First-principles data

| compound | space group | functional | formation energy from the elements [eV/atom] | experiment |
|---|---|---|---|---|
| Al$_3$GaPSb$_3$ | Amm2 | HSE06 | -0.30 | - |
| Hf2InN | R-3m | RPA@r2SCAN | -1.00 | - |
| MoRuCu | I4mm | optB88-vdW | 0.15 | - |
| Cs$_2$RbNbSe$_3$Te | Cm | HSE06 | -1.19 | - |
| In$_3$AlN$_4$ | R3m | MS-PBEl | -0.10 | - |
| AgPtCu | P4/nmm | r2SCAN-L | -0.07 | - |
| SnGe$_7$C$_2$ | I$\bar{4}$m2 | vdW-DF3-opt1 | 0.52 | - |
| chalcopyrite CuInSe2 | I-42d | PET-OMat-S (machine-learned potential) | -0.44 | formation enthalpy -200 kJ/mol |